Relaxed structures from a DFT study of the reaction Al (adatom) + Ga (top layer) → Al (top layer) + Ga (adatom) (an adatom's exchange into the top layer) on clean GaSb(110)

They can include metastable forms and reference structures, such as a clean host or a free molecule. Learned potentials proposed many of the starting structures, and made any amorphous part.

A slab (AlGa30H12Sb30, net moment 1 μB), relaxed in r2SCAN+rVV10 with the first 24 atoms held:
73
Lattice="12.9505 0 0 0 12.2098 0 0 0 22.5" pbc="T T F"
H 2.158 3.586 6
H 6.475 3.586 6
H 10.792 3.586 6
H 2.158 9.691 6
H 6.475 9.691 6
H 10.792 9.691 6
H 0 0.906 6.122
H 4.317 0.906 6.122
H 8.634 0.906 6.122
H 0 7.011 6.122
H 4.317 7.011 6.122
H 8.634 7.011 6.122
Ga 0 0 7.404
Ga 4.317 0 7.404
Ga 8.634 0 7.404
Sb 2.158 4.579 7.404
Sb 6.475 4.579 7.404
Sb 10.792 4.579 7.404
Ga 0 6.105 7.404
Ga 4.317 6.105 7.404
Ga 8.634 6.105 7.404
Sb 2.158 10.684 7.404
Sb 6.475 10.684 7.404
Sb 10.792 10.684 7.404
Ga 2.151 2.967 9.517
Ga 6.484 2.967 9.517
Ga 10.793 2.977 9.518
Ga 2.159 9.074 9.514
Ga 6.475 9.075 9.515
Ga 10.793 9.079 9.522
Sb 8.642 1.447 9.572
Sb 12.945 1.445 9.576
Sb 4.318 1.455 9.569
Sb 4.318 7.545 9.576
Sb -0.001 7.55 9.579
Sb 8.636 7.551 9.578
Ga 4.317 5.931 11.648
Sb 2.137 4.448 11.72
Sb 6.498 4.449 11.717
Sb 10.794 4.461 11.719
Ga 8.641 6 11.702
Ga 12.946 6.004 11.704
Sb 2.155 10.61 11.682
Sb 6.481 10.614 11.682
Sb 10.792 10.587 11.717
Ga 4.316 12.141 11.707
Ga 8.643 12.137 11.715
Ga 12.944 12.132 11.718
Sb 4.317 1.523 13.839
Sb 4.316 7.462 13.785
Ga 2.199 9.051 13.823
Ga 6.432 9.051 13.822
Sb 0.019 1.452 13.887
Sb 8.618 1.454 13.884
Sb 0.008 7.551 13.853
Sb 8.624 7.551 13.851
Ga 10.79 9.071 13.913
Ga 10.792 2.981 13.955
Ga 2.151 3.061 14.012
Ga 6.485 3.061 14.006
Ga 8.69 11.587 15.506
Ga 12.893 11.591 15.511
Ga 4.32 11.717 15.477
Ga 0.018 5.564 15.567
Ga 8.624 5.562 15.561
Ga 4.316 5.899 16.041
Sb 2.234 10.33 16.207
Sb 6.398 10.319 16.209
Sb 2.183 4.324 16.342
Sb 6.453 4.332 16.332
Sb 10.796 4.282 16.284
Sb 10.792 10.259 16.322
Al 4.315 8.338 16.692
